At the MACE-MPA-0 (machine-learned potential) level, LaYO3 (Imma) shows an E_f of -3.59 eV per atom.
According to GGA-PBEsol, AlGa₃N₃P (R3m, #160) (-1% isotropic strain within the (0001) plane) has a volume per atom of 12.9 Å³/atom.
At the BEEF-vdW level, BiSn₄As₂ (P1, #1) (remark: doubtful: it includes the strain energy of another functional's geometry) shows an E_f of 0.05 eV per atom.
According to r2SCAN+rVV10, Si₄H₈N₂S₂ (C2/c, #15) has a crystal density of 1.603 g/cm3, an average nearest-neighbor distance of 1.563 Å, an a-axis length of 14.90 Å, a lattice parameter b of 4.749 Å, a c of 12.73 Å and a conventional unit cell angle β of 102.0 deg.
According to optB88-vdW, Cu₃ScO₆ (Cmmm, #65) (-1.5% axial strain along [010] at fixed cross-section) has a DOS within ~0.2 eV of EF of 0.666 states/eV per atom.
At the DFT-LDA level, Cd₂MgTe₃ (Cc, #9) (uniaxial [010] strain of +0.5%) shows a calculated smallest direct gap of 1.081 eV.
According to PBEsol+DMFT, CuAlF6 (P-3) has a calculated band gap Eg of 4.42 eV.
At the GGA-PBEsol level, CdAg₂SiSTe₃ (P1, #1) (P1 ordering, 67% unlike pairs) shows a volume per atom of 28.1 Å³/atom.